Relaxed structures from a DFT study of these cases:
- an O vacancy with added 2 H near the interface of monoclinic HfO2(001) on amorphous SiO2
- an O vacancy near the interface of monoclinic HfO2(001) on amorphous SiO2

They can include metastable forms and reference structures, such as a clean host or a free molecule. Learned potentials proposed many of the starting structures, and made any amorphous part.

A periodic cell (H2Hf50O177Si39, charge +3, net moment 1 μB), relaxed in r2SCAN:
268
Lattice="11.4649 0 0 0.1224 11.5557 0 0 0 26.6217" pbc="T T T"
O 0.518 4.078 0.048
O 10.493 1.836 0.099
O 2.92 8.631 0.124
O 7.95 8.829 0.077
O 3.459 11.329 0.074
O 1.188 6.729 0.226
O 6.198 4.152 0.279
O 2.815 2.308 0.494
O 9.636 5.33 0.47
O 0.621 9.318 0.532
O 7.482 0.246 0.614
Hf 5.71 11.407 0.63
O 5.485 6.994 0.766
Hf 3.575 6.772 0.983
Hf 10.019 9.02 0.957
Hf 0.801 2.241 1.196
Hf 7.795 4.496 1.227
Hf 4.759 3.186 1.332
Hf 9.15 0.787 1.389
Hf 2.443 10.113 1.546
Hf 0.143 5.585 1.56
Hf 6.848 8.003 1.649
O 1.221 0.324 1.77
O 8.334 2.689 1.805
O 3.655 4.883 1.761
O 5.867 9.737 1.868
O 10.653 7.361 1.997
O 5.507 1.463 2.334
O 10.164 10.699 2.407
O 0.942 3.784 2.527
O 7.78 6.179 2.452
O 3.324 8.368 2.589
O 10.843 1.76 2.724
O 8.638 8.686 2.713
O 6.327 4.038 2.807
O 1.714 6.282 2.801
O 3.885 10.98 2.783
O 3.574 2.849 3.218
O 10.34 5.121 3.211
O 8.173 0.566 3.29
O 1.277 9.748 3.273
O 5.928 7.599 3.492
Hf 0.242 0.01 3.628
Hf 7.174 2.306 3.651
Hf 2.664 4.62 3.658
Hf 9.523 6.982 3.686
Hf 4.874 9.361 3.729
Hf 4.013 1.065 4.002
Hf 10.893 3.363 4.116
Hf 6.356 5.703 4.133
Hf 1.808 7.942 4.105
Hf 8.706 10.312 4.08
O 1.974 0.795 4.404
O 8.885 3.062 4.484
O 4.356 5.419 4.458
O 6.693 10.048 4.455
O 11.26 7.567 4.566
O 5.905 1.32 5.033
O 1.341 3.646 5.081
O 8.25 5.94 5.104
O 10.588 10.555 5.059
O 3.685 8.257 5.164
O 11.173 1.477 5.313
O 6.627 3.793 5.372
O 2.099 6.099 5.394
O 8.984 8.402 5.377
O 4.409 10.728 5.359
O 3.639 2.053 5.906
O 10.536 4.406 5.943
O 1.406 9 5.918
O 8.323 11.294 5.949
O 5.998 6.612 6.047
Hf 1.631 1.755 6.232
Hf 8.518 4.073 6.297
Hf 3.974 6.388 6.327
Hf 10.895 8.661 6.311
Hf 6.324 10.978 6.271
Hf 9.945 0.437 6.685
Hf 5.365 2.755 6.68
Hf 0.813 5.099 6.721
Hf 3.147 9.672 6.722
Hf 7.734 7.371 6.754
O 8.976 2.231 7.087
O 4.395 4.537 7.094
O 6.758 9.151 7.113
O 2.178 11.464 7.051
O 11.381 6.91 7.242
O 6.268 1.063 7.675
O 1.699 3.396 7.677
O 8.633 5.689 7.746
O 10.928 10.303 7.679
O 4.048 7.986 7.769
O 0.144 1.327 7.896
O 7.068 3.656 7.98
O 2.491 5.959 8.015
O 4.83 10.545 7.961
O 9.39 8.233 8.068
O 2.035 9.317 8.527
O 8.905 0.124 8.584
O 4.345 2.446 8.564
O 11.215 4.771 8.582
O 6.719 7.077 8.677
Hf 1.12 11.134 8.833
Hf 7.948 1.91 8.869
Hf 3.392 4.242 8.894
Hf 5.715 8.837 8.93
Hf 10.294 6.55 9.023
Hf 4.799 0.611 9.271
Hf 0.206 2.941 9.253
Hf 7.196 5.242 9.364
Hf 2.566 7.565 9.396
Hf 9.407 9.853 9.368
O 2.781 0.278 9.659
O 9.678 2.577 9.732
O 5.169 4.95 9.765
O 7.415 9.597 9.775
O 0.57 7.115 10.013
O 2.084 3.18 10.243
O 6.673 0.869 10.308
O 11.276 10.168 10.286
O 0.492 1.05 10.44
O 9.043 5.472 10.361
O 4.455 7.791 10.378
O 7.386 3.367 10.579
O 2.899 5.613 10.594
O 5.13 10.247 10.602
O 9.752 8.031 10.819
O 4.414 1.576 11.122
O 2.153 8.828 11.108
O 11.335 3.928 11.174
Hf 2.403 1.384 11.344
O 8.987 10.962 11.256
O 6.808 6.197 11.439
Hf 9.313 3.675 11.504
Hf 4.834 5.935 11.515
Hf 7.023 10.471 11.647
Hf 10.596 0.169 11.71
Hf 0.218 8.265 11.693
Hf 6.241 2.21 11.846
Hf 1.59 4.637 11.941
Hf 3.851 9.406 11.964
Hf 8.449 7.074 12.327
O 5.226 3.961 12.445
O 7.483 8.796 12.44
O 2.625 11.106 12.361
O 1.599 6.817 12.611
O 2.655 2.982 12.741
O 11.551 10.178 12.838
O 4.167 7.585 12.915
O 7.111 0.56 13.044
O 0.791 1.011 12.999
O 8.098 2.758 12.998
O 9.394 5.049 13.022
O 3.432 5.253 13.235
O 10.591 7.173 13.195
O 5.176 10.642 13.181
Si 4.05 3.42 13.501
Si 1.44 10.839 13.527
O 4.935 1.864 13.594
O 0.498 4.751 13.605
Si 2.904 6.764 13.572
H 0.641 1.642 13.712
O 9.666 0.647 13.788
Si 8.205 1.426 13.903
Si 10.659 5.64 13.868
O 2.186 9.315 13.896
Si 4.874 0.317 14.241
O 7.989 6.908 14.297
H 10.049 0.25 14.584
O 3.38 0.241 14.85
O 3.821 3.563 15.067
O 2.693 7.166 15.125
O 1.121 11.267 15.111
Si 2.059 8.634 15.397
O 7.929 1.681 15.467
O 10.512 5.507 15.5
O 5.798 0.314 15.566
Si 8.068 7.31 15.824
O 0.531 8.445 15.87
Si 2.508 11.248 15.993
O 9.358 8.323 16.064
Si 6.605 1.437 16.417
O 6.719 7.945 16.393
O 2.786 9.687 16.38
O 5.81 2.839 16.602
Si 4.415 3.674 16.55
O 4.529 5.258 16.823
Si 10.735 8.45 16.848
O 8.436 6.095 16.889
Si 9.941 5.575 16.991
O 2.398 0.585 17.277
O 4.4 7.822 17.508
O 3.315 3.071 17.554
O 10.974 6.878 17.668
Si 5.92 8.38 17.726
O 10.699 9.708 17.822
O 6.983 0.84 17.856
O 2.244 6.29 17.882
Si 3.889 6.32 17.866
O 6.177 9.961 17.854
O 10.103 4.379 18.042
Si 2.821 1.745 18.312
Si 0.905 6.513 18.739
Si 6.981 11.04 18.76
O 1.454 2.071 19.064
O 6.418 7.723 19.124
O 8.524 10.616 19.099
O 10.778 0.387 19.238
O 4.023 1.207 19.21
Si 10.137 10.515 19.152
O 4.502 5.91 19.301
Si 10.571 4.303 19.641
O 0.457 5.227 19.569
O 1 7.85 19.568
Si 0.259 1.494 19.981
Si 5.833 6.508 20.027
O 6.069 11.229 20.083
O 10.804 2.813 20.178
O 7.04 5.454 20.179
O 10.634 9.588 20.377
O 1.802 10.113 20.508
Si 4.775 0.704 20.553
O 9.524 4.988 20.631
Si 0.649 8.981 20.665
O 5.601 1.917 21.188
O 0.969 0.91 21.322
Si 8.084 5.064 21.362
O 3.59 0.107 21.511
O 5.316 6.927 21.503
Si 2.143 11.244 21.646
O 7.599 3.62 21.959
O 5.087 4.301 21.968
Si 6.087 3.052 22.212
O 0.654 8.388 22.152
O 8.146 6.232 22.498
Si 4.941 5.79 22.602
O 1.755 10.58 23.085
O 3.468 5.908 23.183
Si 0.8 9.296 23.491
O 5.961 2.382 23.691
O 5.966 5.884 23.845
Si 7.38 6.635 23.894
O 10.816 9.772 23.985
O 7.127 8.196 24.189
O 10.165 0.674 24.307
O 11.173 2.996 24.41
O 1.748 4.543 24.38
O 8.312 10.415 24.485
O 3.502 1.424 24.551
Si 3.219 5.136 24.596
O 1.403 8.368 24.645
O 10.796 5.551 24.73
Si 4.81 2.394 24.814
Si 9.838 10.75 24.801
O 4.213 3.883 24.89
Si 0.335 4.343 25.054
O 8.217 6.04 25.144
Si 11.084 1.616 25.195
Si 7.294 9.412 25.257
O 1.128 1.106 25.678
Si 9.717 6.241 25.712
O 5.961 10.198 25.683
O 3.437 6.146 25.779
Si 2.768 1.1 25.959
O 10.168 7.746 25.99
Si 1.417 8.208 26.237
O 5.258 1.813 26.286
O 9.998 10.768 26.423

A periodic cell (H2Hf50O177Si39, charge +2), relaxed in r2SCAN:
268
Lattice="11.4649 0 0 0.1224 11.5557 0 0 0 26.6217" pbc="T T T"
O 10.494 1.849 0.113
O 0.518 4.093 0.058
O 2.906 8.647 0.134
O 7.939 8.837 0.089
O 3.453 11.34 0.082
O 1.169 6.746 0.219
O 6.188 4.169 0.286
O 2.8 2.317 0.503
O 9.63 5.343 0.481
O 0.607 9.331 0.537
O 7.474 0.258 0.62
Hf 5.7 11.419 0.65
O 5.461 7.005 0.787
Hf 3.55 6.784 0.999
Hf 10.006 9.032 0.972
Hf 0.794 2.249 1.216
Hf 7.785 4.506 1.237
Hf 9.139 0.799 1.403
Hf 4.749 3.202 1.353
Hf 0.13 5.597 1.572
Hf 2.427 10.123 1.56
Hf 6.83 8.013 1.665
O 1.209 0.335 1.784
O 8.325 2.699 1.812
O 3.629 4.889 1.76
O 5.85 9.747 1.875
O 10.637 7.37 2.003
O 5.49 1.467 2.341
O 10.147 10.706 2.413
O 0.923 3.792 2.54
O 7.761 6.186 2.458
O 3.305 8.375 2.596
O 10.831 1.764 2.743
O 8.621 8.693 2.723
O 6.308 4.043 2.809
O 1.7 6.292 2.801
O 3.867 10.986 2.793
O 3.557 2.86 3.23
O 10.322 5.125 3.216
O 8.155 0.573 3.291
O 1.257 9.754 3.281
O 5.915 7.61 3.505
Hf 0.223 0.016 3.653
Hf 7.151 2.31 3.663
Hf 2.637 4.627 3.677
Hf 9.502 6.988 3.7
Hf 4.852 9.368 3.747
Hf 3.984 1.071 4.02
Hf 10.874 3.368 4.138
Hf 6.333 5.708 4.147
Hf 1.784 7.949 4.12
Hf 8.685 10.321 4.096
O 1.949 0.794 4.422
O 8.866 3.051 4.5
O 4.332 5.431 4.452
O 6.671 10.059 4.457
O 11.237 7.567 4.574
O 5.877 1.329 5.031
O 1.32 3.647 5.093
O 8.229 5.945 5.109
O 10.566 10.562 5.071
O 3.658 8.264 5.168
O 11.156 1.482 5.345
O 6.604 3.794 5.364
O 2.069 6.095 5.396
O 8.963 8.407 5.384
O 4.384 10.734 5.366
O 3.608 2.045 5.915
O 10.509 4.413 5.948
O 1.376 8.998 5.925
O 8.297 11.316 5.945
O 5.972 6.604 6.055
Hf 1.605 1.747 6.275
Hf 8.491 4.07 6.31
Hf 3.943 6.387 6.339
Hf 10.868 8.645 6.337
Hf 6.297 10.98 6.286
Hf 9.92 0.433 6.714
Hf 5.337 2.759 6.686
Hf 0.785 5.087 6.748
Hf 3.113 9.678 6.741
Hf 7.708 7.372 6.771
O 8.993 2.253 7.131
O 4.347 4.529 7.083
O 6.729 9.151 7.106
O 2.142 11.463 7.079
O 11.348 6.892 7.254
O 6.229 1.066 7.661
O 1.656 3.382 7.695
O 10.895 10.29 7.693
O 8.604 5.678 7.752
O 4.013 7.981 7.765
O 0.109 1.303 7.957
O 7.034 3.649 7.952
O 2.456 5.954 8.007
O 4.796 10.538 7.962
O 9.362 8.214 8.069
O 1.995 9.308 8.524
O 8.854 0.107 8.564
O 4.302 2.443 8.557
O 11.169 4.742 8.61
O 6.697 7.077 8.674
Hf 7.911 1.901 8.882
Hf 3.343 4.231 8.898
Hf 5.69 8.836 8.941
Hf 1.072 11.116 8.896
Hf 10.254 6.535 9.056
Hf 4.74 0.609 9.278
Hf 0.132 2.918 9.327
Hf 7.167 5.229 9.364
Hf 2.54 7.562 9.4
Hf 9.385 9.848 9.377
O 2.717 0.255 9.692
O 5.131 4.962 9.73
O 7.387 9.585 9.764
O 9.635 2.467 9.862
O 0.55 7.111 10.003
O 6.615 0.854 10.257
O 2.033 3.166 10.258
O 11.252 10.125 10.315
O 9.001 5.448 10.375
O 4.426 7.781 10.364
O 0.43 1.021 10.546
O 7.345 3.348 10.501
O 2.852 5.602 10.57
O 5.101 10.237 10.593
O 9.726 7.994 10.802
O 4.342 1.56 11.105
O 2.146 8.857 11.098
O 11.277 3.881 11.235
O 8.983 10.914 11.209
Hf 2.352 1.372 11.39
O 6.771 6.19 11.441
Hf 4.794 5.923 11.496
Hf 9.204 3.628 11.6
Hf 7.011 10.499 11.645
Hf 0.196 8.281 11.678
Hf 6.209 2.215 11.821
Hf 10.512 0.158 11.858
Hf 1.547 4.629 11.939
Hf 3.837 9.417 11.972
Hf 8.421 7.072 12.321
O 5.133 3.951 12.352
O 7.499 8.811 12.437
O 2.653 11.13 12.446
O 1.572 6.85 12.581
O 2.596 2.973 12.773
O 7.204 0.664 12.867
O 4.154 7.589 12.9
O 0.127 10.139 12.86
O 7.763 3.001 12.988
O 9.397 5.062 13.036
O 0.75 0.97 13.102
O 5.249 10.66 13.137
O 3.384 5.266 13.172
O 10.569 7.199 13.195
Si 4.033 3.397 13.457
Si 2.877 6.768 13.536
Si 8.498 1.559 13.59
O 4.885 1.849 13.561
O 0.509 4.801 13.623
Si 1.449 10.832 13.586
O 9.57 0.189 13.85
H 0.549 1.557 13.841
Si 10.656 5.667 13.868
O 2.227 9.299 13.912
Si 4.976 0.317 14.222
O 7.991 6.908 14.305
H 9.516 10.991 14.433
O 3.574 0.158 14.992
O 3.933 3.678 15.008
O 2.692 7.114 15.107
O 8.146 1.8 15.23
O 1.269 11.25 15.185
O 6.056 0.337 15.404
Si 2.089 8.591 15.394
O 10.518 5.527 15.503
Si 8.092 7.303 15.829
O 0.55 8.426 15.84
O 9.381 8.323 16.066
Si 2.649 11.159 16.066
Si 6.871 1.502 16.191
O 6.75 7.936 16.406
O 2.844 9.578 16.415
O 5.962 2.845 16.464
Si 4.554 3.651 16.48
Si 10.77 8.44 16.832
O 4.625 5.214 16.887
O 8.461 6.103 16.912
Si 9.964 5.574 16.995
O 2.591 0.409 17.417
O 3.419 2.961 17.388
O 4.453 7.8 17.519
O 7.181 0.859 17.655
O 11.016 6.873 17.665
Si 5.958 8.402 17.729
O 10.761 9.699 17.801
O 6.225 9.988 17.793
O 2.301 6.269 17.894
Si 3.953 6.296 17.881
O 10.125 4.385 18.057
Si 2.889 1.743 18.275
Si 7.065 11.116 18.612
Si 0.95 6.507 18.73
O 1.454 2.116 18.885
O 8.578 10.638 19.036
Si 10.188 10.531 19.106
O 10.837 0.397 19.193
O 6.445 7.774 19.151
O 4.025 1.434 19.345
O 4.548 5.927 19.336
Si 10.611 4.305 19.646
O 0.495 5.229 19.569
O 1.031 7.839 19.569
Si 0.338 1.514 19.888
O 6.133 11.365 19.914
Si 5.878 6.544 20.046
O 10.873 2.814 20.169
O 7.094 5.497 20.199
O 10.678 9.616 20.348
Si 4.848 0.751 20.547
O 1.861 10.089 20.478
Si 0.682 8.988 20.646
O 9.57 4.977 20.658
O 1.121 0.939 21.195
O 5.699 1.873 21.303
Si 8.13 5.091 21.385
O 3.695 0.034 21.474
O 5.354 6.938 21.528
Si 2.228 11.237 21.586
O 7.636 3.658 22.002
O 5.112 4.294 21.969
O 0.668 8.418 22.145
Si 6.135 3.071 22.267
O 8.185 6.262 22.52
Si 4.964 5.784 22.603
O 1.781 10.617 23.034
O 3.489 5.909 23.18
Si 0.822 9.342 23.473
O 5.999 2.449 23.765
O 5.991 5.867 23.846
Si 7.388 6.647 23.905
O 10.841 9.825 23.971
O 7.107 8.202 24.204
O 10.141 0.704 24.326
O 11.185 3.01 24.422
O 1.741 4.587 24.383
O 8.319 10.405 24.485
O 3.514 1.447 24.566
Si 3.217 5.166 24.605
O 1.411 8.421 24.643
O 10.785 5.56 24.739
Si 4.813 2.427 24.85
Si 9.84 10.767 24.806
O 4.193 3.906 24.922
Si 0.336 4.362 25.067
Si 11.082 1.631 25.208
O 8.212 6.055 25.164
Si 7.289 9.422 25.269
O 1.125 1.105 25.673
Si 9.713 6.257 25.726
O 5.961 10.22 25.689
O 3.43 6.19 25.776
Si 2.764 1.112 25.967
O 10.16 7.766 25.989
Si 1.406 8.229 26.236
O 5.248 1.833 26.318
O 9.994 10.777 26.428

A periodic cell (H2Hf50O177Si39, charge +2), relaxed in r2SCAN:
268
Lattice="11.4649 0 0 0.1224 11.5557 0 0 0 26.6217" pbc="T T T"
O 0.546 4.076 0.026
O 10.495 1.835 0.081
O 2.888 8.642 0.063
O 7.95 8.856 0.108
O 3.451 11.316 0.08
O 1.192 6.724 0.198
O 6.125 4.161 0.28
O 2.783 2.289 0.501
O 9.66 5.282 0.54
O 0.596 9.301 0.49
O 7.456 0.26 0.605
Hf 5.683 11.406 0.649
O 5.484 7.012 0.724
Hf 3.572 6.781 0.896
Hf 10.004 9.014 0.955
Hf 0.783 2.231 1.194
Hf 7.744 4.499 1.201
Hf 9.129 0.788 1.375
Hf 4.71 3.192 1.361
Hf 2.405 10.094 1.521
Hf 0.139 5.578 1.557
O 3.6 4.909 1.736
Hf 6.833 8 1.655
O 1.187 0.308 1.767
O 8.301 2.694 1.788
O 5.851 9.735 1.877
O 10.643 7.356 2
O 5.471 1.453 2.355
O 7.751 6.168 2.442
O 10.134 10.693 2.4
O 0.913 3.771 2.524
O 3.287 8.353 2.547
O 10.816 1.747 2.732
O 8.62 8.672 2.719
O 6.294 4.032 2.8
O 1.657 6.272 2.828
O 3.845 10.967 2.772
O 3.539 2.856 3.221
O 10.332 5.114 3.227
O 8.14 0.557 3.269
O 1.243 9.733 3.263
O 5.887 7.584 3.476
Hf 7.141 2.294 3.644
Hf 0.338 11.554 3.634
Hf 2.619 4.624 3.668
Hf 9.5 6.965 3.685
Hf 4.832 9.35 3.716
Hf 3.974 1.055 4
Hf 10.861 3.354 4.124
Hf 6.32 5.694 4.134
Hf 1.766 7.932 4.099
Hf 8.679 10.307 4.075
O 1.935 0.792 4.403
O 6.661 10.028 4.448
O 8.855 3.031 4.498
O 4.32 5.403 4.459
O 11.223 7.555 4.573
O 5.865 1.316 5.022
O 1.305 3.634 5.088
O 8.215 5.928 5.101
O 3.64 8.248 5.144
O 10.557 10.543 5.065
O 4.37 10.718 5.341
O 11.147 1.466 5.356
O 6.596 3.787 5.362
O 2.058 6.077 5.408
O 8.948 8.39 5.377
O 3.594 2.036 5.902
O 10.493 4.398 5.943
O 1.362 8.966 5.923
O 8.29 11.312 5.922
O 5.955 6.609 6.037
Hf 1.595 1.733 6.264
Hf 8.482 4.057 6.303
Hf 3.928 6.371 6.335
Hf 10.852 8.624 6.326
Hf 6.289 10.963 6.256
Hf 9.912 0.408 6.707
Hf 5.32 2.757 6.672
Hf 0.769 5.062 6.745
Hf 3.102 9.655 6.712
Hf 7.692 7.359 6.753
O 2.097 11.426 7.035
O 8.996 2.24 7.14
O 4.357 4.539 7.11
O 6.725 9.143 7.114
O 11.316 6.864 7.249
O 6.225 1.056 7.642
O 1.64 3.362 7.695
O 8.568 5.671 7.749
O 10.889 10.265 7.702
O 3.998 7.967 7.761
O 4.783 10.525 7.921
O 0.099 1.274 8.006
O 7.022 3.633 7.964
O 2.437 5.933 8.028
O 9.339 8.206 8.053
O 8.818 0.065 8.534
O 4.297 2.446 8.525
O 2 9.297 8.523
O 11.122 4.7 8.601
O 6.656 7.054 8.675
Hf 7.921 1.876 8.875
Hf 3.327 4.223 8.923
Hf 5.661 8.818 8.928
Hf 1.083 11.087 8.875
Hf 10.21 6.509 9.029
Hf 4.76 0.603 9.21
Hf 0.142 2.911 9.345
Hf 7.093 5.214 9.369
Hf 2.508 7.539 9.418
Hf 9.369 9.823 9.371
O 2.717 0.301 9.582
O 5.092 4.932 9.822
O 7.382 9.54 9.781
O 9.636 2.399 9.905
O 0.511 7.069 9.964
O 6.612 0.837 10.244
O 2.014 3.193 10.267
O 11.252 10.131 10.337
O 8.942 5.387 10.365
O 4.392 7.766 10.381
O 7.325 3.32 10.5
O 5.096 10.251 10.531
O 2.82 5.613 10.609
O 0.452 1.028 10.686
O 9.686 7.918 10.756
O 4.366 1.615 11.012
O 2.051 8.833 11.118
O 11.24 3.898 11.231
O 8.956 11.007 11.163
Hf 2.43 1.281 11.366
Hf 9.194 3.68 11.537
O 6.709 6.18 11.524
Hf 4.709 5.951 11.583
Hf 7.006 10.48 11.626
Hf 0.132 8.173 11.668
Hf 10.554 0.04 11.828
Hf 6.146 2.228 11.766
Hf 3.76 9.538 11.905
Hf 1.541 4.604 11.989
O 2.744 11.175 12.318
O 4.997 3.886 12.413
Hf 8.386 7.042 12.394
O 7.603 8.848 12.467
O 1.466 6.845 12.578
O 9.643 1.666 12.835
O 2.52 2.885 12.808
O 7.197 0.681 12.868
O 10.773 9.809 12.882
O 7.615 3.097 13.026
O 9.354 4.977 13.043
O 3.96 7.766 12.987
O 5.31 10.586 13.093
O 3.317 5.379 13.238
O 10.513 7.089 13.208
O 4.814 1.69 13.541
Si 3.98 3.182 13.504
H 10.076 9.492 13.486
Si 8.215 1.727 13.644
O 0.469 4.747 13.636
Si 2.735 6.86 13.589
O 0.306 0.522 13.667
Si 10.587 5.563 13.938
H 0.195 1.424 14.002
Si 4.937 0.163 14.235
O 8.09 6.892 14.366
O 1.523 9.666 14.361
Si 0.564 10.926 14.888
O 3.839 3.52 15.033
O 3.69 11.444 15.008
O 2.359 7.275 15.108
O 8.172 1.629 15.258
O 6.056 0.23 15.384
O 9.287 8.97 15.375
O 10.361 5.277 15.518
Si 1.788 8.678 15.671
Si 8.363 7.636 15.757
O 1.279 0.124 16.071
Si 10.541 9.667 16.13
Si 6.844 1.363 16.23
O 5.975 2.732 16.366
O 6.957 7.994 16.422
O 0.325 8.613 16.368
Si 2.917 11.132 16.387
Si 4.587 3.582 16.459
O 2.821 9.515 16.601
O 4.793 5.153 16.727
O 9.165 6.893 16.978
Si 10.313 5.751 17.076
O 3.532 2.971 17.503
O 0.3 6.332 17.465
O 10.06 10.303 17.505
O 3.441 0.334 17.634
O 4.71 7.678 17.602
O 7.181 0.792 17.692
Si 6.189 8.336 17.791
Si 4.307 6.137 17.925
O 6.322 9.931 17.895
O 2.737 6.018 18.201
O 10.017 4.656 18.266
Si 3.092 1.727 18.42
O 1.513 1.744 18.709
Si 7.011 11.118 18.746
Si 1.261 6.302 18.763
Si 10.021 10.604 19.098
O 5.136 5.629 19.208
O 6.76 7.705 19.182
O 10.764 0.373 19.362
O 8.441 10.76 19.436
O 1.244 7.704 19.546
O 3.979 1.802 19.746
Si 10.743 4.364 19.733
O 0.71 5.129 19.727
Si 0.387 1.46 19.848
O 10.717 9.395 19.913
O 5.905 11.422 19.867
O 11.004 2.808 20.023
Si 6.247 6.436 20.053
O 7.49 5.477 20.354
O 1.81 10.091 20.43
Si 0.7 8.895 20.47
Si 4.804 0.814 20.723
O 9.873 4.872 20.999
O 1.162 0.961 21.195
O 5.511 6.823 21.456
O 3.781 11.543 21.549
O 5.847 1.698 21.565
Si 8.394 5.006 21.607
Si 2.184 11.202 21.573
O 5.272 4.197 21.956
O 0.533 8.442 22.02
O 7.794 3.579 22.16
Si 6.284 3.005 22.386
Si 5.06 5.699 22.535
O 8.336 6.163 22.764
O 1.705 10.566 23.006
O 3.557 5.816 23.055
Si 0.734 9.29 23.386
O 6.087 2.513 23.926
O 5.996 5.823 23.852
O 10.769 9.774 23.945
Si 7.391 6.58 24.029
O 10.146 0.68 24.306
O 1.69 4.725 24.325
O 7.126 8.148 24.271
O 11.26 2.97 24.387
Si 3.214 5.18 24.514
O 8.281 10.412 24.489
O 3.544 1.418 24.57
O 1.329 8.36 24.57
O 10.675 5.473 24.748
Si 9.814 10.751 24.785
Si 4.809 2.436 24.888
O 4.107 3.881 24.916
Si 0.33 4.354 25.036
Si 11.101 1.6 25.18
Si 7.28 9.411 25.284
O 8.11 6.002 25.378
O 1.133 1.059 25.663
O 3.466 6.231 25.663
O 5.942 10.19 25.705
Si 9.676 6.191 25.785
Si 2.768 1.085 25.956
O 10.135 7.701 26.008
Si 1.388 8.203 26.169
O 5.21 1.826 26.363
O 9.981 10.762 26.411
